Calculated properties

When a Mg–N defect pair (MgHf–NO) in monoclinic HfO2 (space group P21/c, No. 14) (net charge +2, electron spin 1/2, host O site with 3 bonds to Hf averaging 2.08 Å, symmetry close to C1) is calculated with DFT-HSE06, the net spin on all the Hf atoms is 0.05 electrons, the net spin on all the Mg atoms is 0.02 electrons, the net spin on all the N atoms is 0.56 electrons and the net spin on all the O atoms is 0.37 electrons.